Computed values

monoclinic Au3CuPd (Cm); r²SCAN (remark: doubtful); energy relative to the composition-weighted average of PdCu4 and PdAu4 in their I4/m forms: -5.604 meV atom⁻¹